Calculated properties

We ran rev-vdW-DF2 on gaseous AlC5H15N2, the monomer of Al2(NMe2)4(Me)2 (from the crystal with space group P21/c, 4 formula units per primitive cell, hypothetical packing copied from the Ga analogue, an ordered model of a disordered crystal) and found that its minimum harmonic wave number is 36 1/cm.